Calculated properties

rutile SnO2 in P42/mnm, Va_{Sn}–Va_{O} pair, charge -1, spin 1/2, about C1 symmetry, nucleus: O with 2 Sn at 2.07 to 2.09 Å, with the most spin by r2SCAN on HSE06 geometries (remark: in a test radical the isotropic part was over 25% off the all-electron value) → isotropic ¹⁷O hyperfine constant A_iso -101 MHz, anisotropic part b of the ¹⁷O hyperfine interaction (A∥ = a_iso + 2b) -126 MHz
zincite (ZnO), Va_{Zn}–Mg_{Zn} pair, charge -1, spin 1/2, about Cs symmetry, nucleus: O with 4 Zn at 1.96 to 1.99 Å, 3.01 Å from the atom with the most spin, mean of 2 alike by r2SCAN on HSE06 geometries (remark: in a test radical the isotropic part was over 25% off the all-electron value) → isotropic ¹⁷O hyperfine constant A_iso -4.25 MHz, anisotropic part b of the ¹⁷O hyperfine interaction (A∥ = a_iso + 2b) -6.80 MHz
beta-Ga2O3 in C2/m, As on O's site, charge 0, spin 1/2, on the O site with 3 Ga at a mean 1.91 Å, about Cs symmetry, nucleus: O with 3 Ga at 1.86 to 1.95 Å, 2.81 Å from the atom with the most spin, mean of 2 alike by HSE06 (remark: this charge is never the stable one) → isotropic ¹⁷O hyperfine constant A_iso -42.6 MHz, anisotropic part b of the ¹⁷O hyperfine interaction (A∥ = a_iso + 2b) -9.62 MHz, ¹⁷O quadrupolar coupling constant CQ 5.37 MHz, asymmetry parameter η 0.42, site spin magnetisation (Voronoi-cell integration) 0.064 electrons, site-projected net spin of s character (PAW sphere) 0.005 electrons
InGaZnO4 in P2/m, Os_{Ga} defect, Ga and Zn ordered in rows, charge +2, spin 1/2, about Cs symmetry, nucleus: O with 1 Ga at 1.93 Å, 2 Zn at 2.05 Å and 1 Os at 2.06 Å, 2.06 Å from the atom with the most spin by r2SCAN on HSE06 geometries (remark: in a test radical the isotropic part was over 25% off the all-electron value) → isotropic ¹⁷O hyperfine constant A_iso -0.22 MHz, anisotropic part b of the ¹⁷O hyperfine interaction (A∥ = a_iso + 2b) -3.39 MHz
m-HfO2, Mo_{Hf} defect, charge -2, spin 1, about C1 symmetry, nucleus: O with 3 Hf at 2.07 to 2.12 Å, 2.65 Å from the atom with the most spin by DD-PBE0 on HSE06 geometries (remark: this charge is never the stable one) → isotropic ¹⁷O hyperfine constant A_iso -19.7 MHz, anisotropic part b of the ¹⁷O hyperfine interaction (A∥ = a_iso + 2b) -2.82 MHz, ¹⁷O quadrupolar coupling constant CQ 1.53 MHz, site spin magnetisation (Voronoi-cell integration) 0.052 electrons
baddeleyite (ZrO2), Va_{O}–Va_{O} pair, charge -1, spin 1/2, on the O site with 4 Zr at a mean 2.21 Å and the O site with 4 Zr at a mean 2.21 Å, about Ci symmetry, nucleus: O with 3 Zr at 2.05 to 2.13 Å, 3.66 Å from the atom with the most spin, mean of 2 alike by PBEsol on HSE06 geometries → isotropic ¹⁷O hyperfine constant A_iso -1.77 MHz, anisotropic part b of the ¹⁷O hyperfine interaction (A∥ = a_iso + 2b) -1.35 MHz, ¹⁷O quadrupolar coupling constant CQ 0.31 MHz, site spin magnetisation (Voronoi-cell integration) 0.026 electrons
c-In2O3, O_{i}–H_{i} pair, charge 0, spin 1/2, about C1 symmetry, nucleus: O with 4 In at 2.12 to 2.26 Å and 1 O at 2.42 Å, 2.42 Å from the atom with the most spin by r2SCAN on HSE06 geometries (remark: this charge is never the stable one; in a test radical the isotropic part was over 25% off the all-electron value) → isotropic ¹⁷O hyperfine constant A_iso -34.5 MHz, anisotropic part b of the ¹⁷O hyperfine interaction (A∥ = a_iso + 2b) -22.2 MHz
alpha-quartz SiO2, Ge_{Si}–Al_{Si} pair, charge 0, spin 1/2, about C1 symmetry, nucleus: O with 1 Si at 1.62 Å and 1 Ge at 1.71 Å, 2.82 Å from the atom with the most spin by HSE06 (remark: HSE06, which gave the structure, may spread the hole too far) → isotropic ¹⁷O hyperfine constant A_iso 1.00 MHz, anisotropic part b of the ¹⁷O hyperfine interaction (A∥ = a_iso + 2b) -6.24 MHz, ¹⁷O quadrupolar coupling constant CQ -7.02 MHz, asymmetry parameter η 0.40, site spin magnetisation (Voronoi-cell integration) 0.032 electrons, Np↑ − Np↓ in the atom's PAW sphere 0.030 electrons
HfZrO4 in Pc, Va_{O} defect, polar orthorhombic phase, Hf and Zr in alternate (001) planes, charge -1, spin 1/2, on the O site with 2 Hf and 2 Zr at a mean 2.19 Å, about C1 symmetry, nucleus: O with 2 Hf at 2.11 to 2.23 Å and 2 Zr at 2.15 to 2.25 Å, 2.15 Å from the atom with the most spin by PBEsol on HSE06 geometries → isotropic ¹⁷O hyperfine constant A_iso -2.32 MHz, anisotropic part b of the ¹⁷O hyperfine interaction (A∥ = a_iso + 2b) -2.02 MHz, ¹⁷O quadrupolar coupling constant CQ -1.42 MHz, site spin magnetisation (Voronoi-cell integration) 0.030 electrons
rutile TiO2 in P42/mnm, Cu_{Ti} defect, charge 0, spin 3/2, about C1 symmetry, nucleus: O with 3 Ti at 1.91 to 2.00 Å, 3.54 Å from the atom with the most spin, mean of 2 alike by PBEsol on HSE06 geometries (remark: a lower, rearranged state exists) → isotropic ¹⁷O hyperfine constant A_iso -1.21 MHz, anisotropic part b of the ¹⁷O hyperfine interaction (A∥ = a_iso + 2b) -2.05 MHz, ¹⁷O quadrupolar coupling constant CQ 0.96 MHz, site spin magnetisation (Voronoi-cell integration) 0.041 electrons
3C-SiC, Va_{Si}–O_{C} pair, 3C polytype, charge -1, spin 1/2, about Cs symmetry, nucleus: O with 3 Si at 1.83 Å, part of the defect, 3.5 Å from the atom with the most spin by HSE06 → isotropic ¹⁷O hyperfine constant A_iso 2.79 MHz, anisotropic part b of the ¹⁷O hyperfine interaction (A∥ = a_iso + 2b) -0.30 MHz, ¹⁷O quadrupolar coupling constant CQ 7.26 MHz, asymmetry parameter η 0.01, site spin magnetisation (Voronoi-cell integration) 0.001 electrons
rock-salt MgO, H_{i}–H_{i} pair, charge -1, spin 1/2, about D2h symmetry, nucleus: O with 4 Mg at 1.90 to 2.04 Å and 2 H at 2.02 Å, 2.02 Å from the atom with the most spin, mean of 2 alike by HSE06 (remark: this charge is never the stable one) → isotropic ¹⁷O hyperfine constant A_iso 4.75 MHz, anisotropic part b of the ¹⁷O hyperfine interaction (A∥ = a_iso + 2b) -6.28 MHz, ¹⁷O quadrupolar coupling constant CQ 3.12 MHz, asymmetry parameter η 0.11, site spin magnetisation (Voronoi-cell integration) 0.033 electrons, Np↑ − Np↓ in the atom's PAW sphere 0.025 electrons